First-principles data

According to Boltzmann equation in PET-MAD, on a structure that the potential relaxed and DFT didn't, NaCuO2 in Cmcm (temperature: 300) has an average κL at 300 K (MLIP, BTE) of 10.86 W/m-K, a κL along the highest-κL direction (BTE, MLIP, 300 K) of 25.62 W/m-K, a smallest principal value of the MLIP-based BTE lattice thermal conductivity tensor at 300 K of 3.06 W/m-K, a ratio of largest to smallest principal lattice thermal conductivity at 300 K from the phonon Boltzmann equation with a machine-learnt potential of 8.37, a Tr(κL)/3 of the isotope-pure crystal at 300 K from the phonon Boltzmann equation with an ML interatomic potential of 10.96 W/m-K and a relative coherence contribution to the lattice thermal conductivity at 300 K (BTE, machine-learned potential) of 4.28 %.
At the Boltzmann equation in PET-MAD, on a structure that the potential relaxed and DFT didn't level, RbBaP in Pbcn (temperature: 300) shows an average κL at 300 K (MLIP, BTE) of 0.58 W/m-K, a κL along the highest-κL direction (BTE, MLIP, 300 K) of 0.64 W/m-K, a smallest principal value of the MLIP-based BTE lattice thermal conductivity tensor at 300 K of 0.48 W/m-K, a ratio of largest to smallest principal lattice thermal conductivity at 300 K from the phonon Boltzmann equation with a machine-learnt potential of 1.34, a Tr(κL)/3 of the isotope-pure crystal at 300 K from the phonon Boltzmann equation with an ML interatomic potential of 0.58 W/m-K and an average phonon linewidth as a percentage of frequency at 300 K from a BTE calculation with a machine learning potential (MLP) of 4.72 %.
At the Boltzmann equation in PET-OMat, on a structure that the potential relaxed and DFT didn't level, KTlNd2Te4 in P2/m (temperature: 300) shows an average κL at 300 K (MLIP, BTE) of 0.77 W/m-K, a κL along the highest-κL direction (BTE, MLIP, 300 K) of 0.90 W/m-K, a smallest principal value of the MLIP-based BTE lattice thermal conductivity tensor at 300 K of 0.54 W/m-K, a ratio of largest to smallest principal lattice thermal conductivity at 300 K from the phonon Boltzmann equation with a machine-learnt potential of 1.67, a Tr(κL)/3 of the isotope-pure crystal at 300 K from the phonon Boltzmann equation with an ML interatomic potential of 0.78 W/m-K and an average phonon linewidth as a percentage of frequency at 300 K from a BTE calculation with a machine learning potential (MLP) of 4.01 %.
According to Boltzmann equation in PET-MAD, on a structure that the potential relaxed and DFT didn't, MgTiTeO6 in P312 (temperature: 300) has an average κL at 300 K (MLIP, BTE) of 6.98 W/m-K, a κL along the highest-κL direction (BTE, MLIP, 300 K) of 8.07 W/m-K, a smallest principal value of the MLIP-based BTE lattice thermal conductivity tensor at 300 K of 4.80 W/m-K, a ratio of largest to smallest principal lattice thermal conductivity at 300 K from the phonon Boltzmann equation with a machine-learnt potential of 1.68, a Tr(κL)/3 of the isotope-pure crystal at 300 K from the phonon Boltzmann equation with an ML interatomic potential of 7.10 W/m-K and an average phonon linewidth as a percentage of frequency at 300 K from a BTE calculation with a machine learning potential (MLP) of 2.08 %.
At the Boltzmann equation in PET-OMat, on a structure that the potential relaxed and DFT didn't level, Li2Mg2V3F12 in C2/m (temperature: 300) shows an average κL at 300 K (MLIP, BTE) of 7.50 W/m-K, a Tr(κL)/3 of the isotope-pure crystal at 300 K from the phonon Boltzmann equation with an ML interatomic potential of 7.52 W/m-K, an average phonon linewidth as a percentage of frequency at 300 K from a BTE calculation with a machine learning potential (MLP) of 2.33 %, a relative coherence contribution to the lattice thermal conductivity at 300 K (BTE, machine-learned potential) of 8.60 %, a Γ_4ph/Γ_total of heat-carrying modes (300 K, BTE, ML potential) of 11.6 % and a κ-weighted median phonon MFP (MLIP, BTE, 300 K) of 15.6 nm.
According to Boltzmann equation in PET-MAD, on a structure that the potential relaxed and DFT didn't, ZnPt3O7 in P-1 (temperature: 300) has an average κL at 300 K (MLIP, BTE) of 44.88 W/m-K, a κL along the highest-κL direction (BTE, MLIP, 300 K) of 69.62 W/m-K, a smallest principal value of the MLIP-based BTE lattice thermal conductivity tensor at 300 K of 8.76 W/m-K, a ratio of largest to smallest principal lattice thermal conductivity at 300 K from the phonon Boltzmann equation with a machine-learnt potential of 7.95, a Tr(κL)/3 of the isotope-pure crystal at 300 K from the phonon Boltzmann equation with an ML interatomic potential of 45.92 W/m-K and an average phonon linewidth as a percentage of frequency at 300 K from a BTE calculation with a machine learning potential (MLP) of 0.50 %.
At the Boltzmann equation in PET-MAD, on a structure that the potential relaxed and DFT didn't level, Ti2NiPtGe2 in P-4m2 (temperature: 300) shows an average κL at 300 K (MLIP, BTE) of 11.95 W/m-K, a κL along the highest-κL direction (BTE, MLIP, 300 K) of 12.74 W/m-K, a smallest principal value of the MLIP-based BTE lattice thermal conductivity tensor at 300 K of 10.37 W/m-K, a ratio of largest to smallest principal lattice thermal conductivity at 300 K from the phonon Boltzmann equation with a machine-learnt potential of 1.23, a Tr(κL)/3 of the isotope-pure crystal at 300 K from the phonon Boltzmann equation with an ML interatomic potential of 12.45 W/m-K and an average phonon linewidth as a percentage of frequency at 300 K from a BTE calculation with a machine learning potential (MLP) of 0.54 %.
According to Boltzmann equation in PET-MAD, on a structure that the potential relaxed and DFT didn't, spinel MgCo2O4 (temperature: 300) has an average κL at 300 K (MLIP, BTE) of 73.74 W/m-K, a κL along the highest-κL direction (BTE, MLIP, 300 K) of 73.74 W/m-K, a smallest principal value of the MLIP-based BTE lattice thermal conductivity tensor at 300 K of 73.74 W/m-K, a ratio of largest to smallest principal lattice thermal conductivity at 300 K from the phonon Boltzmann equation with a machine-learnt potential of 1.00, a Tr(κL)/3 of the isotope-pure crystal at 300 K from the phonon Boltzmann equation with an ML interatomic potential of 74.63 W/m-K and an average phonon linewidth as a percentage of frequency at 300 K from a BTE calculation with a machine learning potential (MLP) of 0.39 %.